We ran LAK on Cd3 Ir2 [P3̄m1] and found that its density of states within about 0.2 eV of the Fermi level is 0.648 states/eV per atom.
We ran HSE06 on Y4VP2Se [P2/m] and found that its density of states within about 0.2 eV of the Fermi level is 0.349 states/eV per atom, its spin polarisation near the Fermi level is 14.25 % and its largest spin moment on one atom is 3.419 μB.
When Sn3Si6C [Imm2] is calculated with HSE06, the density of states within about 0.2 eV of the Fermi level is 0.093 states/eV per atom, the shear modulus (Hill average) is 51.82 GPa, the Young's modulus (Hill average) is 128.9 GPa, the Poisson's ratio (Hill average) is 0.244, the Vickers hardness (empirical estimate) is 7.824 GPa and the longitudinal speed of sound in a polycrystal is 6.098 km/s.
We ran r²SCAN on Mn2OsSn [F-43m] and found that its density of states within about 0.2 eV of the Fermi level is 0.295 states/eV per atom, its mean Fermi velocity is 4.928 10⁵ m/s, its spin polarisation near the Fermi level is 50.40 % and its largest spin moment on one atom is 4.072 μB.